RbKSiSeS2 (C2/m) by r²SCAN+rVV10 => cell volume per atom 28.8 Å³ per atom
TiCoPt (Cmcm) by r²SCAN => cell volume per atom 13.8 Å³ per atom
Sc12NiIn3 (P4/mmm) by r²SCAN => cell volume per atom 22.2 Å³ per atom
Y4Ni2InSi4 (C2/m) by r²SCAN => cell volume per atom 19.1 Å³ per atom